DFT results

orthorhombic BaLaAuO3 (Cmcm)
functional: r²SCAN shifted to the HSE06 gap
na(589 nm): 2.17
index of refraction for b-polarized light (589 nm): 2.08
real part of the refractive index for E ∥ c at 589 nm: 2.17